Computed values

Calculations on Mn2PuSi2 (space group I4/mmm) with HSE06 yield a calculated band gap of 0.00 eV.
Calculations on F substituting for O (next to 2 Al and 1 Pt) in PtAlO4 (space group I41md) (1 in 16) with r2SCAN yield a density of states within about 0.4 eV of the Fermi level of 0.407 states/eV per atom.